hexagonal Ta2Sn [P63/mmc, no. 194] | r²SCAN | density: 14.10 g/cm³ | mean distance to the nearest neighbour: 2.793 Å | lattice constant a: 4.813 Å | lattice constant c: 5.640 Å | mean distance from the Ta site to its first shell of neighbours: 3.028 Å